First-principles data

- BiSbTe3 in R3m: PBE+D3 softest optical mode frequency at q = 0 (negative if unstable) 46.29 cm^-1
- PtPdBr₈ in No. 44: RPBE softest optical mode frequency at q = 0 (negative if unstable) 13.86 cm^-1
- RuOCl₂, sheet: PET-MAD-S 1.6 (machine-learned potential) softest optical mode frequency at q = 0 (negative if unstable) 134.3 cm^-1
- SiGe in No. 51, under biaxial strain of -1% in the (010) plane: AM05 softest optical mode frequency at q = 0 (negative if unstable) 92.85 cm^-1